crystal & system & functional & remark & difference of the Se 3d binding energy from that of gaseous H2Se (the solid's counted from the valence band maximum of monolayer WSe2, and the gas's from the vacuum level) [eV] \\
\hline
a-HfO$_{2}$/1L-WSe$_{2}$ heterostructure & mean line of the regular Se atoms inside the monolayer WSe2 in a stack & r²SCAN ΔSCF on HSE06+D3(BJ) geometries & one small model of the interface & -8.36 \\